DFT results

compound, symmetry, system, method, result
NbScSi, I4/mmm, "neutral vacancy on the niobium sublattice (VNb), 30-atom cell, from the pure elements", PET-OMAD-S (machine-learned potential), energy of formation 1.92 eV
La2Pd2Cu, C2/m, -, TM, average DOS within approximately ±0.4 eV of the Fermi level 0.758 states/eV per atom